| Formula | System | Functional | Remark | Result |
|---|---|---|---|---|
| wet-etch step in which HBr in water breaks the Zn-Te bond of the ZnTe cluster model Zn(OH)(H2O)2-TeH | microsolvated by 3 additional H2O, c(preassociated etchant) = 1 mol/L, entering ligand first adds to the metal center | ωB97M-V/SMD//B3LYP-D4 | this method missed its lab check; the metal has fewer neighbors than in many solids, so may react far more easily than its film; the metal may hold too few waters; ωB97M-V's barriers on metals are below measured ones | free energy of activation ΔG_act (25 °C, max. rise from reactants or any prior minimum) 44.1 kJ/mol; log10 k (Eyring, per bond, k in s⁻¹, 25 °C, 1 M preassociated etchant) 5.1 |
| the aqueous cleavage of the Si-N bond of SiF3-NHSi(NH2)3 (a cluster model of silicon nitride) by HF2⁻ | 3 further explicit waters, etchant at 1 mol/L, associative path | LC-ωPBE-D3(BJ)/SMD//B3LYP-D4 | this method missed its lab check; another path, with a much lower barrier, may be taken instead; ωB97M-V's Si-N barriers are far below those from measured etch rates | free energy of activation ΔG_act (25 °C, max. rise from reactants or any prior minimum) 46.6 kJ/mol; log10(k_Eyring/s⁻¹) per bond at 25 °C with 1 mol/L etchant 4.6 |
| the aqueous cleavage of the Si-O bond of Si(NH2)(OH)2-OSiH3 (a cluster model of silicon oxynitride) by HF2⁻ with NH4⁺ | 3 further explicit waters, etchant at 1 mol/L, its parts already together, associative path | LC-ωPBE-D3(BJ)/SMD//B3LYP-D4 | this method missed its lab check; probably overstates the barrier, as another protonated group would leave first; a lower path may exist | free energy of activation ΔG_act (25 °C, max. rise from reactants or any prior minimum) 62.5 kJ/mol; log10 k (Eyring, per bond, k in s⁻¹, 25 °C, 1 M preassociated etchant) 1.8 |
| Si-N bond scission by aqueous H3PO4 in Si(NH2)3-NH2 (a model cluster for Si3N4) | 1 M etchant plus 4 more explicit water molecules, associative channel, second alternative to the lowest channel identified | ωB97M-V/C-PCM//B3LYP-D4 | this method missed its lab check; ωB97M-V's Si-N barriers are far below those from measured etch rates | free energy of activation ΔG_act (25 °C, max. rise from reactants or any prior minimum) 56.8 kJ/mol |
| the aqueous cleavage of the Si-H bond of SiH(GeH3)(OH)-H (a cluster model of SiGe) by F⁻ | 3 further explicit waters, etchant at 1 mol/L, an alternative to the lowest path found, associative path | LC-ωPBE-D3(BJ)/SMD//B3LYP-D4 | this method missed its lab check; rough, as a constrained structure stands in for a saddle | free energy of activation ΔG_act (25 °C, max. rise from reactants or any prior minimum) 96.4 kJ/mol |
| the aqueous cleavage of the Si-N bond of Si(CH3)(OH)2-NHSiH3 (a cluster model of SiCN) by F⁻ with NH4⁺ | 3 further explicit waters, etchant at 1 mol/L, its parts already together, associative path | r2SCAN-D4/SMD//B3LYP-D4 | this method missed its lab check; ωB97M-V's Si-N barriers are far below those from measured etch rates | free energy of activation ΔG_act (25 °C, max. rise from reactants or any prior minimum) 54.5 kJ/mol; log10 k (Eyring, per bond, k in s⁻¹, 25 °C, 1 M preassociated etchant) 3.2 |
| aqueous Ga(OH)F(H2O)-NHGa(OH)2(H2O) + F⁻ reaction (Ga–N cleavage, GaN cluster model) | 1 M etchant, 3 more waters treated explicitly, bond from the metal to the incoming group forms first | ωB97M-V/SMD//B3LYP-D4 | this method missed its lab check; the metal has fewer neighbors than in many solids, so may react far more easily than its film; the metal may hold too few waters; ωB97M-V's barriers on metals are below measured ones; forms with a further bridge, which can be much lower, were left out | free energy of activation ΔG_act (25 °C, max. rise from reactants or any prior minimum) 51.9 kJ/mol; log10(k_Eyring/s⁻¹) per bond at 25 °C with 1 mol/L etchant 3.7 |
| Si(SiH3)2(OH)-H + HF2⁻ + NH4⁺ (aq), Si-H bond cleavage (Si cluster) | 3 extra explicit H2O, [preassociated etchant] = 1 M, associative mechanism | ωB97M-V/C-PCM//B3LYP-D4 | this method missed its lab check | free energy of activation ΔG_act (25 °C, max. rise from reactants or any prior minimum) 75.7 kJ/mol; log10 k (Eyring, per bond, k in s⁻¹, 25 °C, 1 M preassociated etchant) -0.5 |
| the aqueous cleavage of the B-O bond of B(OH)F-OSi(OH)3 (a cluster model of borosilicate glass) by H2PO4⁻ | 3 further explicit waters, etchant at 1 mol/L, an alternative to the lowest path found, associative path | LC-ωPBE-D3(BJ)/SMD//B3LYP-D4 | this method missed its lab check; rough, as a constrained structure stands in for a saddle | free energy of activation ΔG_act (25 °C, max. rise from reactants or any prior minimum) 48.4 kJ/mol |
| reaction of the F⁻ anion with the silicon nitride model compound Si(NH2)3-NH2 to break the Si–N bond under aqueous conditions | extra explicit waters: 2, etchant: 1 M, mechanism: associative | PBE0-D3(BJ)/SMD//B3LYP-D4 | this method missed its lab check; ωB97M-V's Si-N barriers are far below those from measured etch rates | free energy of activation ΔG_act (25 °C, max. rise from reactants or any prior minimum) 69.9 kJ/mol; log10(k_Eyring/s⁻¹) per bond at 25 °C with 1 mol/L etchant 0.5 |
| the aqueous cleavage of the Si-O bond of Si(CH3)2(OH)-OH (a cluster model of a low-k organosilicate) by acid hydrolysis with H3O⁺ | 3 further explicit waters, etchant at 1 mol/L, associative path | ωB97M-V/C-PCM//B3LYP-D4 | this method missed its lab check; probably too high, as the hydronium must stay beside the bond | free energy of activation ΔG_act (25 °C, max. rise from reactants or any prior minimum) 71.5 kJ/mol; log10(k_Eyring/s⁻¹) per bond at 25 °C with 1 mol/L etchant 0.3 |
| Ge(SiH3)3-H + CH3CO3H + HF in water, oxidation at the Ge-H bond (cluster model of SiGe) | 1 mol dm⁻³ preassociated etchant, 3 further water molecules treated explicitly, oxidation in one elementary step | ωB97M-V/SMD//B3LYP-D4 | this method missed its lab check; B3LYP-D4 and ωB97M-V disagree, so the saddle may be misplaced; probably too high, as this functional overestimates saddles with a long O-O bond; ωB97M-V's barriers for Ge and SiGe are far above those from measured etch rates | free energy of activation ΔG_act (25 °C, max. rise from reactants or any prior minimum) 127.3 kJ/mol; log10 k (Eyring, per bond, k in s⁻¹, 25 °C, 1 M preassociated etchant) -9.5 |
| the aqueous cleavage of the Zr-N bond of Zr(OH)3-NHZr(OH)3 (a cluster model of the oxidised surface of a nitride of Zr) by HF with H3O⁺ | 3 further explicit waters, etchant at 1 mol/L, its parts already together, a path on which the metal first binds the new group | PBE0-D3(BJ)/SMD//B3LYP-D4 | this method missed its lab check; the metal has fewer neighbors than in many solids, so may react far more easily than its film; the metal may hold too few waters; ωB97M-V's barriers on metals are below measured ones; forms with a further bridge, which can be much lower, were left out | free energy of activation ΔG_act (25 °C, max. rise from reactants or any prior minimum) 59.6 kJ/mol; log10 k (Eyring, per bond, k in s⁻¹, 25 °C, 1 M preassociated etchant) 2.3 |
| the aqueous cleavage of the Hf-O bond of Hf(OH)3-OY(OH)2(H2O) (a cluster model of doped or mixed HfO2) by OH⁻ | 3 further explicit waters, etchant at 1 mol/L, hydrolysis | PBE0-D3(BJ)/SMD//B3LYP-D4 | this method missed its lab check; the metal has fewer neighbors than in many solids, so may react far more easily than its film; the metal may hold too few waters; ωB97M-V's barriers on metals are below measured ones; forms with a further bridge, which can be much lower, were left out | free energy of activation ΔG_act (25 °C, max. rise from reactants or any prior minimum) 54.5 kJ/mol; log10(k_Eyring/s⁻¹) per bond at 25 °C with 1 mol/L etchant 3.2 |
| Si–Si bond breaking by HF attack on SiH(SiH3)2-SiH3 in water (cluster model for Si) | direct mechanism with no adduct intermediate, 2 additional explicit waters, etchant concentration 1 mol/L | ωB97M-V/SMD//B3LYP-D4 | this method missed its lab check | free energy of activation ΔG_act (25 °C, max. rise from reactants or any prior minimum) 134.6 kJ/mol; log10(k_Eyring/s⁻¹) per bond at 25 °C with 1 mol/L etchant -10.8; base-10 logarithm of the second-order rate constant per bond in L/(mol·s) from the Eyring equation at 25 °C and infinite dilution -10.8 |
| wet-etch step in which HF in water breaks the Ge-Si bond of the SiGe cluster model Ge(SiH3)(OH)2-SiH3 | direct mechanism with no adduct intermediate, 4 additional explicit waters, etchant concentration 1 mol/L | r2SCAN-D4/SMD//B3LYP-D4 | this method missed its lab check; ωB97M-V's barriers for Ge and SiGe are far above those from measured etch rates | free energy of activation ΔG_act (25 °C, max. rise from reactants or any prior minimum) 139.5 kJ/mol; log10(k_Eyring/s⁻¹) per bond at 25 °C with 1 mol/L etchant -11.6 |
| Si–Si bond breaking by HF attack on Si(SiH3)(OH)2-SiH3 in water (cluster model for Si) | explicit solvation by 6 further H2O, 1 mol dm⁻³ etchant, associative mechanism as an alternative to the lowest route found | ωB97M-V/SMD//B3LYP-D4 | this method missed its lab check | free energy of activation ΔG_act (25 °C, max. rise from reactants or any prior minimum) 68.6 kJ/mol |
| the aqueous oxidation of the Ge-H bond of GeH(SiH3)2-H (a cluster model of SiGe) by ClO⁻ | 3 further explicit waters, etchant at 1 mol/L, one-step oxidation | r2SCAN-D4/SMD//B3LYP-D4 | this method missed its lab check; B3LYP-D4 and ωB97M-V disagree, so the saddle may be misplaced; only the oxidant's O transfer was searched, and its Cl transfer may be much faster; ωB97M-V's barriers for Ge and SiGe are far above those from measured etch rates | free energy of activation ΔG_act (25 °C, max. rise from reactants or any prior minimum) 75.2 kJ/mol; log10(k_Eyring/s⁻¹) per bond at 25 °C with 1 mol/L etchant -0.4 |
| Ga–P bond oxidation in Ga(OH)2(H2O)-PH2 (GaP cluster model) by aqueous H2O2 | 1 additional explicit water molecule(s), etchant 1 mol/L, stepwise oxidation | ωB97M-V/SMD//B3LYP-D4 | this method missed its lab check; B3LYP-D4 and ωB97M-V disagree, so the saddle may be misplaced; probably too high, as this functional overestimates saddles with a long O-O bond; the metal has fewer neighbors than in many solids, so may react far more easily than its film; the metal may hold too few waters; ωB97M-V's barriers on metals are below measured ones | free energy of activation ΔG_act (25 °C, max. rise from reactants or any prior minimum) 101.3 kJ/mol; log10(k_Eyring/s⁻¹) per bond at 25 °C with 1 mol/L etchant -5.0 |
| wet-etch step in which HF in water breaks the Zr-O bond of the ZrO2 cluster model Zr(OH)3-OZr(OH)3 | etchant at 1 mol/L, no additional explicit waters, path with prior binding of the new group to the metal | LC-ωPBE-D3(BJ)/SMD//B3LYP-D4 | this method missed its lab check; the metal has fewer neighbors than in many solids, so may react far more easily than its film; the metal may hold too few waters; ωB97M-V's barriers on metals are below measured ones; forms with a further bridge, which can be much lower, were left out | free energy of activation ΔG_act (25 °C, max. rise from reactants or any prior minimum) 60.5 kJ/mol; log10(k_Eyring/s⁻¹) per bond at 25 °C with 1 mol/L etchant 2.2 |
| OH⁻-mediated Si–O bond scission in the SiO2 model cluster Si(OH)2F-OSiH3 in water | explicit solvation by 6 further H2O, 1 mol dm⁻³ etchant, associative mechanism as an alternative to the lowest route found | PBE0-D3(BJ)/SMD//B3LYP-D4 | this method missed its lab check | free energy of activation ΔG_act (25 °C, max. rise from reactants or any prior minimum) 61.2 kJ/mol |
| attack of OH⁻ in water that breaks the Si-Si bond of Si(OSiH3)(SiH3)2-SiH3 (a model cluster for native-oxide-covered silicon) | extra explicit waters: 3, etchant: 1 M, mechanism: associative | ωB97M-V/SMD//B3LYP-D4 | this method missed its lab check | free energy of activation ΔG_act (25 °C, max. rise from reactants or any prior minimum) 30.5 kJ/mol; log10(k_Eyring/s⁻¹) per bond at 25 °C with 1 mol/L etchant 7.5; base-10 logarithm of the second-order rate constant per bond in L/(mol·s) from the Eyring equation at 25 °C and infinite dilution 7.5 |
| breaking of the Si-O bond by H2O attack on Si(CH3)2F-OSiH3 (a molecular model of low-k organosilicate) in aqueous media | microsolvated by 3 additional waters, in pure water, associative channel, not the lowest located | PBE0-D3(BJ)/SMD//B3LYP-D4 | this method missed its lab check | free energy of activation ΔG_act (25 °C, max. rise from reactants or any prior minimum) 103.0 kJ/mol |
| wet-etch step in which HF cleaves the Si-O bond of Si(CF3)(OH)2-OSiH3, a cluster representing a low-κ film or a silane monolayer, in aqueous solution | extra explicit waters: 3, etchant: 1 M, mechanism: associative | ωB97M-V/SMD//B3LYP-D4 | this method missed its lab check | free energy of activation ΔG_act (25 °C, max. rise from reactants or any prior minimum) 29.2 kJ/mol; log10(k_Eyring/s⁻¹) per bond at 25 °C with 1 mol/L etchant 7.7; base-10 logarithm of the second-order rate constant per bond in L/(mol·s) from the Eyring equation at 25 °C and infinite dilution 7.7 |